crystal & case & method & remark & (+6/+5) CTL referenced to the VBM of β-Ga$_{2}$O$_{3}$ [eV] \\
\hline
C on O's site near the interface of amorphous Al2O3 on β-Ga2O3(-201) & 0.8 Å from interface 1 on the β-Ga$_{2}$O$_{3}$ side & HISS & one site in one model; a metastable level in HSE06; the defect moves or rebonds away from this site; includes a wider rearrangement of the stack; the same calculation in HSE06 missed its lab check & 4.11 \\